First-principles data

RPBE//rev-vdW-DF2 run on *CH₃C(O)NCH₂ + *O → *CH₃C(O)NCH + *OH on Ru(0001) finished: activation barrier from the separately adsorbed reactants = 1.68 eV
RPBE//rev-vdW-DF2 run on *N₂H₄ + *Br → *NH₂NH + *HBr on Mo(321) (remark: a lower path, on which other bonds change too, may exist) finished: activation barrier from the separately adsorbed reactants = 2.16 eV